We ran r²SCAN on GaAg$_2$LuS$_4$ [I-4, no. 82] and found that its orientationally averaged effective hole mass (harmonic average) is 2.147 mₑ.
When ZnBeI$_4$ [I222, no. 23] is calculated with LDA (remark: doubtful), the orientationally averaged effective hole mass (harmonic average) is 0.833 mₑ.
When InAl2P2As [I-4m2] is calculated with GGA-PBEsol, the orientationally averaged effective hole mass (harmonic average) is 0.243 mₑ, the Voigt–Reuss–Hill shear modulus is 38.83 GPa, the aggregate Young's modulus Y (VRH) is 99.38 GPa, the elastic stiffness coefficient c$_{11}$ is 135.5 GPa and the elastic stiffness coefficient c$_{12}$ is 33.13 GPa.
We ran HSE on AuLiSrGeS$_2$Se$_2$ [P1, no. 1] and found that its orientationally averaged effective hole mass (harmonic average) is 0.486 mₑ.
When Cd$_4$MgSe$_5$ [R3m, no. 160] is calculated with r2SCAN+D3(BJ)-ATM, the orientationally averaged effective hole mass (harmonic average) is 0.318 mₑ.
When Pb2CdO2I2 [C2/m] is calculated with optPBE-vdW, the orientationally averaged effective hole mass (harmonic average) is 1.246 mₑ.
When PdTlKClBr$_3$ [Pm, no. 6] is calculated with r2SCAN+SOC (remark: doubtful), the orientationally averaged effective hole mass (harmonic average) is 1.644 mₑ.
When Sn$_2$ZrSr$_2$BaO$_9$ [P3m1, no. 156] is calculated with mTASK (remark: doubtful), the orientationally averaged effective hole mass (harmonic average) is 1.214 mₑ.